DFT results

Within r²SCAN+rVV10, zinc blende AlN with Mg on 25% of the cation sites and Hf on 25% of the cation sites (stress-free, one quasi-random Al24Mg12Hf12N48 cell) is found to have a Bader charge of Al (average) of 2.48 e, a Bader charge of Hf (average) of 2.28 e, a Bader charge of Mg (average) of 1.69 e and a Bader charge of N (average) of -2.23 e. Within r2SCAN, Be on Al's site in α-Al2O3 in R-3c (charge -1) is found to have an Al Bader charge averaged over 3 atoms located 3.9 Å from the center of the defect of 2.51 e and a Q_O (Bader, single atom at r = 4.4 Å from the defect centre) of -1.67 e.